Calculated properties

formula	space group	system	method	remark	result
Al3Ru2	I4/mmm, no. 139	Ti replacing Ru (Ti_Ru), substituted fraction x = 1/10	revTPSS	doubtful: it includes the strain energy of another functional's geometry	energy of substitution 1.01 eV
GaInAuCa(110)	C2/m, no. 12	8.2 Å thick	LDA	doubtful	D(E) averaged from about 0.2 eV below to about 0.2 eV above E_F 0.468 states/eV per atom
Hf2TiMoN2	Amm2	P substituting for N (next to 4 Hf, 1 Mo and 1 Ti), 1 in 8	r²SCAN	-	D(E) averaged from about 0.4 eV below to about 0.4 eV above E_F 0.544 states/eV per atom
FePt4Pd4	I4/mmm	(110) surface, 11.6 Å film	GGA-PBEsol	-	D(E) averaged from about 0.2 eV below to about 0.2 eV above E_F 1.101 states/eV per atom; spin polarization near E_F -4.44 %; largest on-site spin moment 3.289 Bohr magnetons
LaCu2O4	I41/a	-	PBEsol+DMFT	-	maximum equal-time d-shell moment 0.864 Bohr magnetons
ZnPtSc	P-62m, no. 189	-	r²SCAN	-	bulk modulus B_0 129 GPa
Hf6InN	R-3	-	r2SCAN+SOC	-	D(E) averaged from about 0.4 eV below to about 0.4 eV above E_F 0.716 states/eV per atom
Mo2Hf2C3	P-1, no. 2	neutral C-site vacancy (V_C) (next to 4 Hf and 2 Mo), 35-atom cell, μ_i = μ_i(pure element)	r²SCAN	-	formation enthalpy 1.77 eV
VPd5Au2	I4/mmm	-	PET-OMat-S (machine-learned potential)	-	min. optical phonon freq. at Γ (imag. as negative) 76.74 cm⁻¹
GaB4As4Sb	I-4, no. 82	-	optPBE-vdW	doubtful: it includes the strain energy of another functional's geometry	formation energy from the elements 0.09 eV atom⁻¹
ZnPt5Rh4(101)	P4/mmm, no. 123	8.1 Å thick	HISS	doubtful: it includes the strain energy of another functional's geometry	specific surface energy 2.18 J/m^2
ReWSe4	Pmmn, no. 59	2D sheet, 3-layer-thick film	mTASK	-	workfunction 3.88 eV
Cu8Sb	I4/mmm, no. 139	neutral Cu-site vacancy (V_Cu) (next to 11 Cu and 1 Sb), 27-site supercell	r²SCAN	-	mean outward relaxation of the nearest neighbours around the defect -0.025 angstrom; greatest distance moved by any host atom 0.232 angstrom
Hg2Zn3Se2Te3	R3m	-	LDA	doubtful: it includes the strain energy of another functional's geometry	formation energy from the elements -0.34 eV atom⁻¹
InCsBr3(10-10)	R-3, no. 148	4.7 Å thick	HSE	-	ionization potential (IP) 5.77 eV
Cd2SiGeP3As	P1	-	HSE	-	mass per unit volume 4.555 g/cm³; mean NN distance 2.353 angstrom; unit-cell parameter a 5.761 angstrom; unit cell dimension b 5.801 angstrom; c lattice constant 6.736 angstrom; mean interatomic distance between silicon and its 4 nearest neighbouring atoms 2.279 angstrom
SrRbSb(100)	P4/nmm, no. 129	14.0 Å thick	HSE	-	calculated direct band gap 1.370 eV
Cs2Al2P2S	C2/m	(110) surface, 11.2 Å film	r2SCAN+rVV10+SOC	-	ionization potential (IP) 3.34 eV
In2Ni8P	P4/mmm, no. 123	As replacing P (As_P), substituted fraction x = 1/4	HSE	-	D(E) averaged from about 0.4 eV below to about 0.4 eV above E_F 0.378 states/eV per atom
PtCaP(11-20)	P6_3/mmc, no. 194	6.0 Å thick	HSE	-	D(E) averaged from about 0.2 eV below to about 0.2 eV above E_F 0.799 states/eV per atom
HfZrMoN3	P-6m2	Ti substituting for Zr (site 1 of 2), 1 in 8	HSE	doubtful: it includes the strain energy of another functional's geometry	energy of substitution 0.08 eV
VMgGe	P4/nmm, no. 129	-	PBEsol+DMFT	-	maximum PM-phase persistent d-shell moment 0.306 Bohr magnetons; maximum equal-time d-shell moment 1.918 Bohr magnetons; ratio of the quasiparticle effective mass to the band mass 1.360
V2ZrHfSe8	C2/m, no. 12	2D sheet, 1-layer	rVV10	-	cleavage energy 0.43 J/m^2
PtCo2(100)	Pnma, no. 62	7.7 Å thick	r²SCAN	-	mean NN distance 2.453 angstrom; vertical distance between the film's topmost and bottommost nuclei 6.450 angstrom; shortest interatomic distance d_min 2.416 angstrom